DFT results

Task: estimate the MACE-MPA-0 (machine-learned potential) result for GaAlNSb (010) in Cc, no. 9 (film 7.5 angstroms in thickness).
Answer: surface energy 0.4 J/m²

Task: estimate the DFT (LDA) result for manganese incorporated on the nickel sublattice (MnNi) (site 1 of 2) in BaNi₄O₈ in R3̄m, no. 166 (on 1 of 8 sublattice sites) (remark: doubtful: it includes the strain energy of another functional's geometry).
Answer: substitution energy -2.7 eV

Q: What does DFT (PBEsol) give for a neutral nickel vacancy (VNi) (7-fold site) in Ca₃Pt₂Ni₇ in R3̄m, no. 166 (36-atom simulation cell)?
A: The mean outward shift of the defect site's first shell of neighbours is 0.039 Å and the largest shift of a host atom is 0.171 Å.

Q: What does mBEEF give for Cd substituting for Au in K2AuSb in Cmcm (1 in 8)?
A: The theoretical widest gap near the Fermi level is 1.088 eV and the theoretical gap between filled and empty levels is 0.000 eV.

Task: estimate the hybrid DFT (HSE06) result for D019 MoIr₃.
Answer: density of states within about 0.4 eV of the Fermi level 0.505 states/eV per atom

Q: What does BLYP give for the (001) surface of TaTi2O6 in P42/mnm (4.5 Å film)?
A: The ionization potential is 3.7 eV.

Q: What does DFT (LDA) give for Li2YLuF8 in I-4?
A: The theoretical band gap is 7.2 eV.

Task: estimate the r²SCAN+rVV10 result for copper incorporated on the silicon sublattice (CuSi) in zinc silicate-V in Imma, no. 74 (on 1 of 4 sublattice sites).
Answer: substitution energy 8.9 eV

Q: What does OFR2 give for ruthenium incorporated on the iridium sublattice (RuIr) (site 1 of 3) in ordered LaIr₂In₀.₅Ga₁.₅ in P4̄m2, no. 115 (12.5% Ru substitution)?
A: The density of states within about 0.4 eV of the Fermi level is 0.504 states/eV per atom.

Q: What does DFT (PBEsol) give for MnCrIr6 in P-6m2?
A: The net magnetic moment is 0.3 μB per atom.

Task: estimate the HSEsol result for Mg₄Sn₃ (100) in Immm, no. 71 (film 6.5 angstroms in thickness).
Answer: theoretical band gap 0.0 eV

Task: estimate the hybrid DFT (HSE06) result for Ta3WMn2 in P4/mmm.
Answer: theoretical band gap 0.0 eV